formula; space group; functional; result
SrAgGe2; P2_1/m; r2SCAN; "first-neighbor distance r(Ge–Ge) 2.49 angstrom; first-neighbor distance r(Ag–Ge) 2.60 angstrom; first-neighbor distance r(Sr–Ge) 3.28 angstrom"
Ca2Mg2Pd15; R-3m; r2SCAN; "first-neighbor distance r(Pd–Pd) 2.63 angstrom; first-neighbor distance r(Mg–Pd) 2.76 angstrom; first-neighbor distance r(Ca–Pd) 3.18 angstrom"